Calculated properties

With DFT-r2SCAN, we obtain for a neutral vacant B site in B6 Mo1 Zr2 [P6/mmm, hexagonal] (27-site supercell) a mean outward shift of the defect site's first shell of neighbours of 0.082 Å and a largest shift of a host atom of 0.150 Å.